First-principles data

the reaction Ti(C6H6)2(g) + 2 SiH4(g) → TiSi2(s) + C6H6(g) + 3 C2H4(g) + H2(g) was studied in ωB97M-V with measured sublimation enthalpies and rev-vdW-DF2's formation energy of the solid (remark: this method missed its lab check), where its reaction enthalpy at 298 K equals -2.09 eV.

the reaction Co(acac)2(g) + 6 O2(g) → Co(s) + 6 CO2(g) + 4 CO(g) + 7 H2(g) (acac: acetylacetonate) was studied in ωB97M-V with measured sublimation enthalpies (remark: this method missed its lab check), where its reaction enthalpy at 298 K equals -20.32 eV.

the reaction 5 Ti(CH3)2Cp2(g) + 12 SiHCl3(g) → Ti5Si3(s) + 9 SiCl4(g) + 10 CpH(g) + 5 C2H4(g) + 6 H2(g) was studied in ωB97M(2) with measured sublimation enthalpies and rev-vdW-DF2's formation energy of the solid (remark: the same calculation in ωB97M-V missed its lab check), where its reaction enthalpy at 298 K equals 7.72 eV.

Within ωB97M(2) with measured sublimation enthalpies, the reaction Ni(tmeda)Cl2(g) + 4/21 O3(g) → Ni(s) + 6/7 tmeda(g) + 2/7 HCN(g) + 4/7 CO(g) + 2 HCl(g) (tmeda: tetramethylethylenediamine) (remark: the same calculation in ωB97M-V missed its lab check) is found to have a reaction enthalpy at 298 K of 0.92 eV.

the reaction NiCp(NO)(g) + 2 SiH4(g) → NiSi2(s) + 1/2 CpH(g) + 5/4 C2H4(g) + NH3(g) + H2O(g) was studied in ωB97M-V with measured sublimation enthalpies and rev-vdW-DF2's formation energy of the solid (remark: this method missed its lab check), where its reaction enthalpy at 298 K equals -5.97 eV.

the reaction WCl6(g) + 2 SiCl4(g) + 7 H2(g) → WSi2(s) + 14 HCl(g) was studied in CCSD(T) with measured sublimation enthalpies and rev-vdW-DF2's formation energy of the solid, where its reaction enthalpy at 298 K equals 4.58 eV.

Within ωB97M(2) with measured sublimation enthalpies and rev-vdW-DF2's formation energy of the solid, the reaction 2 Ni(CH2CHCH2)Cp(g) + 7 Al(CH3)3(g) + 17/2 H2(g) → Ni2Al3(s) + 2 Al(CH2CHCH2)(CH3)2(g) + 2 AlCp(g) + 17 CH4(g) (remark: the same calculation in ωB97M-V missed its lab check) is found to have a reaction enthalpy at 298 K of -10.02 eV.

Within ωB97M(2) with measured sublimation enthalpies and rev-vdW-DF2's formation energy of the solid, the reaction Sc(acac)3(g) + 1/3 Si3H8(g) → ScSi(s) + 9/4 CH3C(O)CHCCH2(g) + 15/4 CO(g) + 61/12 H2(g) (acac: acetylacetonate) (remark: the same calculation in ωB97M-V missed its lab check) is found to have a reaction enthalpy at 298 K of 12.73 eV.

Within CCSD(T) with measured sublimation enthalpies, RhF6(g) + 2 (CH3)2NNH2(g) -> Rh(s) + 2 CH3NCH2(g) + N2(g) + 6 HF(g) is found to have a reaction enthalpy at 298 K of -10.76 eV.

the reaction 13 Al(CH3CH(CH2)CH3)3(g) + 2 IrF6(g) → Ir2Al9(s) + 4 AlF3(g) + 39 CH3C(CH2)CH3(g) + 39/2 H2(g) was studied in ωB97M(2) with measured sublimation enthalpies and rev-vdW-DF2's formation energy of the solid (remark: the same calculation in ωB97M-V missed its lab check), where its reaction enthalpy at 298 K equals -8.39 eV.

Within ωB97M(2) with measured sublimation enthalpies, Pt(PF3)4(g) + 2 O2(g) → Pt(s) + 4 POF3(g) (remark: the same calculation in ωB97M-V missed its lab check) is found to have a reaction enthalpy at 298 K of -9.91 eV.

Within ωB97M(2) with measured sublimation enthalpies, the reaction W((CH3)3CN)2(N(CH3)2)2(g) + 12 HCOOH(g) → W(s) + 24 CO(g) + 27 H2(g) + 2 N2(g) (remark: the same calculation in ωB97M-V missed its lab check) is found to have a reaction enthalpy at 298 K of 22.57 eV.

the reaction 1/3 [CuCl]3(g) + 1/2 H2O(g) → Cu(s) + 1/4 O2(g) + HCl(g) was studied in ωB97M(2) with measured sublimation enthalpies (remark: the same calculation in ωB97M-V missed its lab check), where its reaction enthalpy at 298 K equals 1.34 eV.

Within ωB97M-V with measured sublimation enthalpies, the reaction MoO2(acac)2(g) + 3 H2O(g) → Mo(s) + 7/2 C2H4(g) + 3 HCHO(g) + 3 O2(g) (acac: acetylacetonate) (remark: this method missed its lab check) is found to have a reaction enthalpy at 298 K of 17.96 eV.

Within ωB97M-V with measured sublimation enthalpies and rev-vdW-DF2's formation energy of the solid, the reaction 3/2 [RhCl3]2(g) + 7/2 Si2H6(g) → Rh3Si4(s) + 3 SiHCl3(g) + 9 H2(g) (remark: this method missed its lab check) is found to have a reaction enthalpy at 298 K of -21.23 eV.

Within CCSD(T) with measured sublimation enthalpies, the reaction Ru(cymene)(chd)(g) + 5 CH3CH2OH(g) → Ru(s) + 5 CH3CHO(g) + 8 C2H4(g) (chd: 1,3-cyclohexadiene, cymene: p-cymene) is found to have a reaction enthalpy at 298 K of 6.69 eV.

Within ωB97M-V with measured sublimation enthalpies, the reaction Ir(C2H4)2Cp(g) + 9/4 H2O(g) → Ir(s) + 7/8 CpH(g) + 7/4 C2H4(g) + 9/8 CO2(g) + 21/8 H2(g) (remark: this method missed its lab check) is found to have a reaction enthalpy at 298 K of 0.87 eV.

Within CCSD(T) with measured sublimation enthalpies and rev-vdW-DF2's formation energy of the solid, the reaction 5 MoOCl4(g) + 13/3 Si3H8(g) → Mo5Si3(s) + 5 SiCl4(g) + 5 SiO(g) + 52/3 H2(g) is found to have a reaction enthalpy at 298 K of -18.89 eV.

the reaction NiCp2(g) + SiCl4(g) + 3 H2(g) → NiSi(s) + 2 CpH(g) + 4 HCl(g) was studied in CCSD(T) with measured sublimation enthalpies and rev-vdW-DF2's formation energy of the solid, where its reaction enthalpy at 298 K equals 1.72 eV.

the reaction 3 Al(CH3CH(CH2)CH3)3(g) + Ni(CH2CHCH2)2(g) → NiAl(s) + 2 Al(CH3CH(CH2)CH3)2(CH2CHCH2)(g) + 5 CH3C(CH2)CH3(g) + 5/2 H2(g) was studied in ωB97M-V with measured sublimation enthalpies and rev-vdW-DF2's formation energy of the solid (remark: this method missed its lab check), where its reaction enthalpy at 298 K equals 0.70 eV.

the reaction Ni(Me-amd)2(g) + 4 AlH3(N(CH3)3)(g) → NiAl3(s) + AlH2(Me-amd)(g) + CH3NC(CH3)NCH2(g) + 4 N(CH3)3(g) + 11/2 H2(g) (Me-amd: N,N'-dimethylacetamidinate) was studied in ωB97M(2) with measured sublimation enthalpies and rev-vdW-DF2's formation energy of the solid (remark: the same calculation in ωB97M-V missed its lab check), where its reaction enthalpy at 298 K equals -0.73 eV.

the reaction Co(EtCp)2(g) + H2(g) + 2 SiH4(g) → CoSi2(s) + 7 C2H4(g) was studied in ωB97M(2) with measured sublimation enthalpies and rev-vdW-DF2's formation energy of the solid (remark: the same calculation in ωB97M-V missed its lab check), where its reaction enthalpy at 298 K equals 1.58 eV.